DFT results

We ran DFT (PBEsol) on Pt on the Ga site (Pt$_\text{Ga}$) in indium gallium zinc oxide (ZnInGaO$_{4}$) (R3m, no. 160) (modeled as ordered, uncharged defect, 1 unpaired e⁻) (remark: its small supercell probably lowers the symmetry) and found that its on-site force constant of Pt (softest direction) is 13.1 eV/Å², its on-site force constant of Pt (intermediate direction) is 25.6 eV/Å² and its on-site force constant of Pt (stiffest direction) is 33.6 eV/Å².